ZnGaAlS2O2 (C2), biaxially strained by -1% in the (001) plane by GGA-PBEsol (remark: without LO-TO splitting) -> highest zone-center phonon frequency 697 cm⁻¹
Ru4NiPdAl4 (Amm2), -1% [001] uniaxial strain by r2SCAN meta-GGA (remark: without LO-TO splitting) -> highest zone-center phonon frequency 367 cm⁻¹
2H-chromium disulfide, sheared by +3.6% between the [11-20] and [0001] axes by DFT-LDA (remark: without LO-TO splitting) -> highest zone-center phonon frequency 533 cm⁻¹
magnesium selenide (P42/mnm) by r2SCAN meta-GGA (remark: without LO-TO splitting) -> highest zone-center phonon frequency 316 cm⁻¹
MgSbO2F (P21/m), -1% [001] uniaxial strain by r2SCAN+rVV10 (remark: without LO-TO splitting) -> highest zone-center phonon frequency 693 cm⁻¹
CsRbSn2O3 (R-3m), (10-10) in-plane biaxial strain of -2.4%, no out-of-plane cell relaxation by GGA-PBEsol (remark: without LO-TO splitting) -> highest zone-center phonon frequency 690 cm⁻¹
WTaAl10 (P312) by GGA-PBEsol (remark: without LO-TO splitting) -> highest zone-center phonon frequency 396 cm⁻¹
cubic perovskite CsMgCl3 (Pm-3m) by B3PW91 (remark: without LO-TO splitting) -> highest zone-center phonon frequency 210 cm⁻¹
MgCd2ZnSO3 (Pm), +1.6% [010] uniaxial strain, lateral dimensions fixed by r2SCAN meta-GGA (remark: without LO-TO splitting) -> highest zone-center phonon frequency 522 cm⁻¹
RbMgBi (P4/nmm) by GGA-PBEsol (remark: without LO-TO splitting) -> highest zone-center phonon frequency 242 cm⁻¹
CsNa2LaI6 (R3) by r2SCAN meta-GGA (remark: without LO-TO splitting) -> highest zone-center phonon frequency 150 cm⁻¹
Ba6SrCa2Zn3 (Cmm2), biaxially strained by -1.5% in the (001) plane by r2SCAN meta-GGA (remark: without LO-TO splitting) -> highest zone-center phonon frequency 147 cm⁻¹